Simulation summary

[HSE06] ZnIn4Al2SiP8 [P2, #3]: calculated band gap = 1.97 eV
[r2SCAN+rVV10] InSb3O6(PO4)2 [P1]: magnetic moment = 0.00 μB per atom
[r2SCAN+rVV10] BaSrBe4N4 [P4/mmm]: magnetic moment = 0.00 μB per atom
[r2SCAN+rVV10] Mg4Sc5In3S16 [P1, #1]: magnetic moment = 0.00 μB per atom
[r²SCAN] Li3Fe6Ge4 [Immm]: formation energy = -0.02 eV per atom
[r²SCAN] HfNiAl [Imma, #74]: shear modulus = 93 GPa, Young's modulus = 233 GPa
[r²SCAN] AcGe2 [P6/mmm, #191]: magnetic moment = 0.00 μB per atom
[r²SCAN] ordered Hf0.5Ti0.5O2 [P2_1/c, #14]: volume = 11.3 Å³ per atom